DFT results

At the r2SCAN+D3(BJ) level, the (010) face of Ga in Cmcm (film thickness 8.0 Å) shows a density of states within about 0.2 eV of the Fermi level of 0.458 states/eV per atom.

According to DFT-LDA, the (100) face of TaGa₂Al in I4/mmm (film thickness 15.2 Å) has a density of states within about 0.2 eV of the Fermi level of 0.355 states/eV per atom.

According to r2SCAN meta-GGA, the (101) surface of Pt4AuCu in P4/mmm (10.7 Å film) has a density of states within about 0.2 eV of the Fermi level of 1.061 states/eV per atom.

According to DFT (PBEsol), the (010) face of Pt₂B in Pnnm (film thickness 13.9 Å) (remark: doubtful) has a density of states within about 0.2 eV of the Fermi level of 0.294 states/eV per atom.

According to r2SCAN meta-GGA, the (010) face of Ti₄TaRu in C2/m (film thickness 11.1 Å) has a density of states within about 0.2 eV of the Fermi level of 1.169 states/eV per atom.

At the HSE06 hybrid DFT level, the (100) face of SrNiGe₂ in Cmmm (film thickness 10.3 Å) shows a density of states within about 0.2 eV of the Fermi level of 0.364 states/eV per atom.

At the r2SCAN meta-GGA level, the (112̄0) face of Zr₄CSb₂As in P3̄m1 (film thickness 5.4 Å) shows a density of states within about 0.2 eV of the Fermi level of 0.417 states/eV per atom.

According to r2SCAN+D3(BJ), an atomically thin sheet of Ta₂AgF₁₂ in P1̄ (N = 2 layers) has a density of states within about 0.2 eV of the Fermi level of 0.375 states/eV per atom.

According to r2SCAN meta-GGA, the (101̄0) face of rhombohedral Ni₃Se₂ (film thickness 6.9 Å) has a density of states within about 0.2 eV of the Fermi level of 0.743 states/eV per atom.

According to v2-sregTM, the (100) face of TiTa₂Ge₂ in P4/mbm (film thickness 13.4 Å) has a density of states within about 0.2 eV of the Fermi level of 0.617 states/eV per atom.

According to r2SCAN meta-GGA, the (110) face of Rh₃PtAl₄ in P4/mmm (film thickness 6.2 Å) has a density of states within about 0.2 eV of the Fermi level of 0.490 states/eV per atom.

At the DFT (PBEsol) level, a slab cut parallel to the (110) plane of SrMgLaIn (thickness of about 14 Å, with substitution of the outermost In by Hg) shows a density of states within about 0.2 eV of the Fermi level of 0.997 states/eV per atom.

According to r2SCAN meta-GGA, the (100) face of TaW₃Mo₄ in Immm (film thickness 7.9 Å) has a density of states within about 0.2 eV of the Fermi level of 0.850 states/eV per atom.

According to DFT (PBEsol), θ-TaN has a density of states within about 0.2 eV of the Fermi level of 0.034 states/eV per atom.

At the vdW-DF3-opt1 level, WSb₂S in C2/m shows a density of states within about 0.2 eV of the Fermi level of 0.166 states/eV per atom.

According to r2SCAN+rVV10, the (110) face of Hf₂FeCu in Fm3̄m (film thickness 4.5 Å) has a density of states within about 0.2 eV of the Fermi level of 0.946 states/eV per atom, a spin polarisation near the Fermi level of -22.13 % and a largest spin moment on one atom of 1.740 μB.

According to r2SCAN meta-GGA, the (001) face of AuSnSb in P2₁3 (film thickness 13.3 Å) (remark: doubtful) has a density of states within about 0.2 eV of the Fermi level of 0.292 states/eV per atom.

At the TM level, the (111) face of Cu₂P in Fm3̄m (film thickness 6.2 Å) shows a density of states within about 0.2 eV of the Fermi level of 0.823 states/eV per atom.

At the r2SCAN+D4 level, the (110) face of Li₂CdTl in F4̄3m (film thickness 7.1 Å) shows a density of states within about 0.2 eV of the Fermi level of 0.369 states/eV per atom.

At the DFT (PBEsol) level, TiRu5Al4 in P4/mmm shows a density of states within about 0.2 eV of the Fermi level of 0.721 states/eV per atom, a shear modulus (Hill average) of 108.8 GPa, a Young's modulus (Hill average) of 280.6 GPa, an elastic constant C11 of 356.4 GPa, an elastic constant C12 of 156.3 GPa and an elastic constant C13 of 154.8 GPa.

At the vdW-DF3-opt2 level, CoPt₂Ge₄ in C2/m shows a density of states within about 0.2 eV of the Fermi level of 0.344 states/eV per atom.

At the N12 level, TaNbC2 in R3m shows a density of states within about 0.2 eV of the Fermi level of 0.111 states/eV per atom.

According to r2SCAN+rVV10, Cu5Al4 in I4/mmm has a density of states within about 0.2 eV of the Fermi level of 0.270 states/eV per atom.

At the DFT-LDA level, the (100) surface of AuAg2Sn in I-4m2 (8.6 Å film) shows a density of states within about 0.2 eV of the Fermi level of 0.349 states/eV per atom.